Within rev-vdW-DF2, the surface reaction Al(CH3)3(a) → Al(CH3)2(a) + CH3(a) on Al-terminated Al3Ti(110) with F preadsorbed at 15.0 atoms nm⁻² (supercell area of 1.4 nm²) (remark: the layer has a lower arrangement that the search missed; the saddle has no imaginary mode on a rigid slab; the surface itself rearranges; may include a further rebuilding of the surface; the saddle is mainly another motion than the bond's breaking) is found to have a stretched Al-C bond length in the TS geometry (bond breaking) of 2.06 Å, a net atomic Bader charges summed over the adsorbate in the transition state of 0.06 e and a ZPE correction to Ea,fwd of 0.02 eV. the reaction Al(iPr-amd)(CH3)* → Al(iPr-amd)* + CH3* on Co(0001) (iPr-amd: N,N'-diisopropylacetamidinate) was studied in rev-vdW-DF2, where its stretched Al-C bond length in the TS geometry (bond breaking) equals 2.62 Å, its abs(ν_imag) at the TS, rigid slab equals 138 cm^-1, its net atomic Bader charges summed over the adsorbate in the transition state equals 0.62 e and its ZPE correction to Ea,fwd equals -0.08 eV.